According to G0W0 from r²SCAN, MgPd3Sn in C2/c has a hot-electron lifetime at 2 eV (G0W0) of 9.7 fs, a single-shot GW inelastic MFP of excited electrons at 2 eV of 9.6 nm, a single-shot GW inelastic MFP of excited electrons at 5 eV of 2.05 nm, a τ_h at 2 eV (G₀W₀) of 8.4 fs and an inelastic mean free path (IMFP) of 2 eV holes from G₀W₀ of 1.5 nm.
At the G0W0 from r²SCAN level, Pd4Al3Ge in R3 shows a hot-electron lifetime at 2 eV (G0W0) of 11.8 fs, a single-shot GW inelastic MFP of excited electrons at 2 eV of 6.1 nm, a single-shot GW inelastic MFP of excited electrons at 5 eV of 2.6 nm, a τ_h at 2 eV (G₀W₀) of 12.4 fs and an inelastic mean free path (IMFP) of 2 eV holes from G₀W₀ of 4.45 nm.
According to G0W0 from r²SCAN, V5Ga2C3 in R-3m has a hot-electron lifetime at 2 eV (G0W0) of 3.2 fs, a single-shot GW inelastic MFP of excited electrons at 2 eV of 0.59 nm, a single-shot GW inelastic MFP of excited electrons at 5 eV of 0.5 nm, a τ_h at 2 eV (G₀W₀) of 6.5 fs and an inelastic mean free path (IMFP) of 2 eV holes from G₀W₀ of 1.7 nm.
At the G0W0 from r²SCAN level, ordered W0.75Mo0.25 in Fm-3m shows a hot-electron lifetime at 2 eV (G0W0) of 14.8 fs, a single-shot GW inelastic MFP of excited electrons at 2 eV of 8.7 nm, a single-shot GW inelastic MFP of excited electrons at 5 eV of 1.9 nm, a τ_h at 2 eV (G₀W₀) of 17.2 fs and an inelastic mean free path (IMFP) of 2 eV holes from G₀W₀ of 9.5 nm.
According to G0W0 from r²SCAN, rock-salt VC in Fm-3m has a hot-electron lifetime at 2 eV (G0W0) of 2.9 fs, a single-shot GW inelastic MFP of excited electrons at 2 eV of 0.7 nm, a single-shot GW inelastic MFP of excited electrons at 5 eV of 0.9 nm, a τ_h at 2 eV (G₀W₀) of 6.3 fs and an inelastic mean free path (IMFP) of 2 eV holes from G₀W₀ of 4.4 nm.
At the G0W0 from r²SCAN level, Hf3Zr2N4 in C2/m shows a hot-electron lifetime at 2 eV (G0W0) of 6.8 fs, a single-shot GW inelastic MFP of excited electrons at 2 eV of 3.1 nm, a single-shot GW inelastic MFP of excited electrons at 5 eV of 0.6 nm, a τ_h at 2 eV (G₀W₀) of 4.2 fs and an inelastic mean free path (IMFP) of 2 eV holes from G₀W₀ of 1.2 nm.
At the G0W0 from r²SCAN level, Zr5Se4 in I4/m shows a hot-electron lifetime at 2 eV (G0W0) of 5.8 fs, a single-shot GW inelastic MFP of excited electrons at 2 eV of 1.9 nm, a single-shot GW inelastic MFP of excited electrons at 5 eV of 0.4 nm, a τ_h at 2 eV (G₀W₀) of 2.9 fs and an inelastic mean free path (IMFP) of 2 eV holes from G₀W₀ of 0.9 nm.
At the G0W0 from r²SCAN level, BaIn in Cmcm (start: r²SCAN) shows a hot-electron lifetime at 2 eV (G0W0) of 3.4 fs, a single-shot GW inelastic MFP of excited electrons at 2 eV of 1.8 nm, a τ_h at 2 eV (G₀W₀) of 1.8 fs, an inelastic mean free path (IMFP) of 2 eV holes from G₀W₀ of 0.7 nm and a single-shot GW inelastic MFP of excited electrons at 5 eV of 0.6 nm.
At the G0W0 from r²SCAN level, α2-Ti3Al shows a hot-electron lifetime at 2 eV (G0W0) of 3.8 fs, a single-shot GW inelastic MFP of excited electrons at 2 eV of 0.9 nm, a single-shot GW inelastic MFP of excited electrons at 5 eV of 0.3 nm, a τ_h at 2 eV (G₀W₀) of 2.6 fs and an inelastic mean free path (IMFP) of 2 eV holes from G₀W₀ of 0.6 nm.
According to G0W0 from r²SCAN, Ba2Ag3In2 in Cmcm has a hot-electron lifetime at 2 eV (G0W0) of 4.4 fs, a single-shot GW inelastic MFP of excited electrons at 2 eV of 1.6 nm, a single-shot GW inelastic MFP of excited electrons at 5 eV of 0.6 nm, a τ_h at 2 eV (G₀W₀) of 4.0 fs and an inelastic mean free path (IMFP) of 2 eV holes from G₀W₀ of 1.5 nm.
At the G0W0 from r²SCAN level, Mg4ZnIn3 in P4/mmm shows a hot-electron lifetime at 2 eV (G0W0) of 11.5 fs, a single-shot GW inelastic MFP of excited electrons at 2 eV of 15.8 nm, a single-shot GW inelastic MFP of excited electrons at 5 eV of 3.3 nm, a τ_h at 2 eV (G₀W₀) of 7.7 fs and an inelastic mean free path (IMFP) of 2 eV holes from G₀W₀ of 9.5 nm.
According to G0W0 from r²SCAN, A15 Ti3Hg in Pm-3n (start: r²SCAN) has a hot-electron lifetime at 2 eV (G0W0) of 3.3 fs, a single-shot GW inelastic MFP of excited electrons at 2 eV of 0.7 nm, a τ_h at 2 eV (G₀W₀) of 2.3 fs, an inelastic mean free path (IMFP) of 2 eV holes from G₀W₀ of 0.8 nm and a single-shot GW inelastic MFP of excited electrons at 5 eV of 0.4 nm.